Calculated properties

1. gallium zinc oxide (amorphous, 2 Ga per 1 Zn), Ga atom (bonded to 4 O; to 5 O without the defect; 2.18 Å from the defect) at an O vacancy (charge +2; the missing O was bonded to 2 Ga and 1 Zn; nearest metals Zn at 1.7 Å, Ga at 2.2 Å, Ga at 2.6 Å, Ga at 3.1 Å and Zn at 3.1 Å): HSE06 on r2SCAN geometries (remark: such values missed their lab check; a learned potential made the glass; includes a lasting rearrangement of the glass) ⁷¹Ga quadrupole coupling constant (C_Q) 14.7 MHz